First-principles data

With GGA-PBE, we obtain for Sc3In2N5 [I4/mmm] (+1% biaxial strain in the (001) plane) a unit-cell parameter a of 3.277 Å, a unit-cell edge length c of 22.85 Å, a density of 5.883 g/cm³, a ⟨d_NN⟩ of 2.248 Å, a distance from nitrogen to the closest atom in its first coordination shell of 2.187 Å and a maximum first-shell N–neighbour separation r_max of 2.361 Å.

With PET-OMAD-S (machine-learned potential), we obtain for trigonal Ti₂ZrN₃ [P3̄m1] (+1.5% uniaxial strain along [0001], other dimensions held) a ΔE vs. the undeformed cell of 2.736 meV atom⁻¹ and a uniaxial stress (+ tensile, − compressive) of 5.763 GPa.

Calculations on Nb2GeSn [P-6m2] with GGA-PBEsol yield a mean atomic volume of 25 Å^3/atom.

Calculations on tetragonal Hf₂InCsO₆ [P4/mmm] with GGA-PBE yield a mean atomic volume of 14 Å^3/atom.